Formula & Symmetry & Case & Method & Result \\
\hline
SnCN2 & R-3m & - & DFT (r2SCAN) & crystal density 4.064 g/cm^3; mean NN distance 1.568 angstrom; a-axis length 3.857 angstrom; c lattice constant 15.11 angstrom; mean bond length between the Sn site and its 6 nearest neighbours 2.570 angstrom \\
ordered TaW0.8Mo0.2 & No. 123 & -3% uniaxial strain along [110] & DFT (r2SCAN) & density of electronic states g(E) within roughly 0.2 eV on either side of the Fermi level 0.637 states/eV per atom; stress along the uniaxial loading direction (positive for tension) -7.279 GPa \\
HgCd2SSe2 & Imm2 & - & PET-OMat-S (machine-learned potential) & arithmetic mean of the Voigt and Reuss shear moduli 15.03 GPa; Young's modulus E in the Hill approximation 40.62 GPa; Poisson's ratio (Hill) 0.351; speed of sound (longitudinal, polycrystalline) 3.336 km/s; polycrystalline transverse sound velocity 1.597 km/s; elastic Debye temperature θ_D 174.2 K \\
Pb3Sn3S4Se2 & P3m1 & - & MACE-MPA-0 (machine-learned potential) & C44 21.18 GPa; Poisson's ratio (Hill) 0.338; speed of sound (longitudinal, polycrystalline) 3.323 km/s; polycrystalline transverse sound velocity 1.643 km/s; elastic Debye temperature θ_D 182.9 K \\